Simulation summary

compound & case & functional & remark & μ_Ru (Hirshfeld) [μB] & net spin magnetization [μB] \\
\hline
one Ru adatom on 4% biaxially tensile-strained free-standing monolayer 1H-MoS2 with two S vacancies, one on each face, as near as they can be & at the transition state for passing through & r2SCAN+rVV10 & the spin state depends on the k-mesh & 1.03 & 2 \\
one Ru atom on free-standing pristine monolayer 1H-NbS2 & at its deepest site & rev-vdW-DF2 & - & 0.00 & 0 \\